Within r2SCAN on r2SCAN+rVV10 geometries, a Cl atom (bonded to Si, and to Ru of the surface) of intact adsorbed SiMe3Cl on clean Ru(0001) surface (at a coverage of 0.99/nm²) (remark: at best metastable, as a reacted form is lower) is found to have a ground-state partial charge on Cl from Bader analysis of -0.74 e, an atoms-in-molecules (AIM) charge on Cl with the core vacancy present and its charge counted of -0.12 e and a screening electrons gained by the adsorbate with the core hole (Bader count, which overstates charge transfer) of 0.37.
A Cl atom (bonded to Hf) of intact adsorbed HfCl4 on bare (-111) surface of monoclinic ZrO2 (at a coverage of 0.75/nm²) was studied in r2SCAN on r2SCAN+rVV10 geometries (remark: partly dissociated, with a bond stretched by over 18%), where its ground-state partial charge on Cl from Bader analysis equals -0.61 e, its atoms-in-molecules (AIM) charge on Cl with the core vacancy present and its charge counted equals 0.10 e and its screening electrons gained by the adsorbate with the core hole (Bader count, which overstates charge transfer) equals 0.25.
A Cl atom (bonded to Mo, and to Cu of the surface) of intact adsorbed MoO2Cl2 on bare Cu(111) (coverage 1.14 per nm²) was studied in r2SCAN on r2SCAN+rVV10 geometries (remark: partly dissociated, with a bond stretched by over 18%; at best metastable, as a reacted form is lower), where its ground-state partial charge on Cl from Bader analysis equals -0.54 e, its atoms-in-molecules (AIM) charge on Cl with the core vacancy present and its charge counted equals -0.01 e and its screening electrons gained by the adsorbate with the core hole (Bader count, which overstates charge transfer) equals 0.70.
A Cl atom (bonded to Zr, and to In of the surface) of intact adsorbed ZrCl4 on bare amorphous InGaZnO4 (coverage 0.86 per nm²) was studied in r2SCAN on r2SCAN+rVV10 geometries (remark: one small patch, and a learned potential made the glass), where its ground-state partial charge on Cl from Bader analysis equals -0.65 e, its atoms-in-molecules (AIM) charge on Cl with the core vacancy present and its charge counted equals 0.03 e and its screening electrons gained by the adsorbate with the core hole (Bader count, which overstates charge transfer) equals 0.22.
A Cl atom (bonded to Si; one of 2 alike) of intact adsorbed Si2Cl6 on clean Rh(111) surface (at a coverage of 1.01/nm²) was studied in r2SCAN on r2SCAN+rVV10 geometries (remark: at best metastable, as a reacted form is lower), where its ground-state partial charge on Cl from Bader analysis equals -0.72 e.
A Cl atom (bonded to 3 Mo of the surface) of the adsorbed product of the step MoCl5 → MoCl4* + Cl* on clean Mo(110) surface (at a coverage of 0.89/nm²) was studied in r2SCAN on r2SCAN+rVV10 geometries (remark: the product may have lower forms), where its ground-state partial charge on Cl from Bader analysis equals -0.63 e, its atoms-in-molecules (AIM) charge on Cl with the core vacancy present and its charge counted equals -0.11 e and its screening electrons gained by the adsorbate with the core hole (Bader count, which overstates charge transfer) equals 0.55.
A surface Cl atom (bonded to C of the adsorbate; 0.7 Å below the adsorbate-free surface's top heavy atom) beside reacted 3-hexyne (turned into C6H10Cl (with Cl from the slab, on Si)) on Cl/Si(100)-(2×1) (1 ML, one Cl per dimer atom) (at a coverage of 0.85/nm²) was studied in r2SCAN on r2SCAN+rVV10 geometries (remark: other products may be lower), where its ground-state partial charge on Cl from Bader analysis equals -0.31 e and its atoms-in-molecules (AIM) charge on Cl with the core vacancy present and its charge counted equals 0.15 e.
Within r2SCAN on r2SCAN+rVV10 geometries, a Cl atom (in Cl3Ti; bonded to Ti, and to Si of the surface; one of 2 alike) of reacted TiCl4 (split into Cl3Ti (on Co and Si) and Cl (on Co and Si)) on clean Si-Co-Si trilayer-terminated CoSi2(111) (at a coverage of 0.91/nm²) (remark: other products may be lower) is found to have a ground-state partial charge on Cl from Bader analysis of -0.69 e, an atoms-in-molecules (AIM) charge on Cl with the core vacancy present and its charge counted of -0.08 e and a screening electrons gained by the adsorbate with the core hole (Bader count, which overstates charge transfer) of 0.57.